Q: What does DD-RSH-CAM give for chalcopyrite copper aluminium disulphide [I-42d, No. 122]?
A: The theoretical max. energy gap near E_F is 3.783 eV and the theoretical electronic gap between occupied and empty levels is 3.783 eV.
When it is measured, the band gap is 3.5 eV (chalcopyrite, direct).